DFT results

We ran DFT-PBEsol on Cu2Ga4S6IBr (P1) (at 1.5 GPa) and found that its electron band mass is 0.21 m_e. When C6H16O4P2 (P-1, No. 2) (at 8 GPa) is calculated with optPBE-vdW, the directionally averaged hole effective mass (harmonic mean) is 1.322 m_e. When Nb2CoIrPt8 (P-4m2) is calculated with DFT-r2SCAN (remark: doubtful: the run may have ended in a false, metastable or unconverged electronic or spin state), the spin polarization around the Fermi energy is -43.63 %. We ran PET-OMAD-S+D3(BJ) (machine-learned potential) on InSbSeTe2 (R3m) (at 6 GPa) and found that its V/N is 24.8 A^3/atom. We ran DFT-PBEsol on Al2Ba2O5 (P4/mmm, No. 123) (at 5 GPa) (remark: doubtful) and found that its directionally averaged hole effective mass (harmonic mean) is 0.945 m_e. We ran OFR2 on La2Ni3Sb4Zn (P-4m2, No. 115) (-1% uniaxial strain along [110]) (remark: doubtful: the average over energy may be far from the value at the Fermi level itself, and can even change the other way) and found that its DOS within ~0.2 eV of EF is 0.389 states/eV per atom. When B2BiKO6 (R-3, No. 148) is calculated with DFT-HSE06, the E_form is -1.87 eV per atom. We ran optB86b-vdW on Cu7Ni (I4/mmm, No. 139) and found that its E_form is 0.00 eV per atom. We ran PET-OMat-S (machine-learned potential) on Li4S6SiSn (Cm, No. 8) and found that its arithmetic mean of the Voigt and Reuss shear moduli is 15.69 GPa, its E_Hill is 40.80 GPa, its ν (Hill average) is 0.300, its longitudinal sound speed in the polycrystalline material is 4.777 km/s, its polycrystalline shear wave velocity is 2.551 km/s and its Debye temperature from elastic constants is 307.2 K. We ran DFT-PBEsol on O6PbPdPt2 (Cmmm, No. 65) and found that its arithmetic mean of the Voigt and Reuss shear moduli is 54.65 GPa, its E_Hill is 149.9 GPa, its ν (Hill average) is 0.372, its longitudinal sound speed in the polycrystalline material is 4.993 km/s, its polycrystalline shear wave velocity is 2.256 km/s and its Debye temperature from elastic constants is 327.5 K. We ran r2SCANh on Ag2ZnSiS4 (I-4) (-4.5% biaxial strain in the (001) plane) and found that its computed direct gap Eg,dir is 2.949 eV. As measured, unstrained Ag2ZnSiS4 (monoclinic, Pc) has a band gap of 3.28 eV (direct). When CrH6La (R-3m, No. 166) is calculated with optB86b-vdW (remark: not the ground state), the E_form is -0.21 eV per atom.